Computed values

* monoclinic HfO₂, defect pair of yttrium incorporated on the hafnium sublattice and niobium incorporated on the hafnium sublattice (Y(Hf)–Nb(Hf)), charge -1, spin 1/2, about C1 symmetry, nucleus: Nb with 7 O at 2.00 to 2.26 Å, part of the defect and with the most spin: PBEsol on HSE06 geometries (remark: transition-metal guests' couplings missed their lab check; the orbital term is left out, and may be large) axial part (A∥ − A_iso)/2 of the niobium-93 hyperfine tensor -88.4 MHz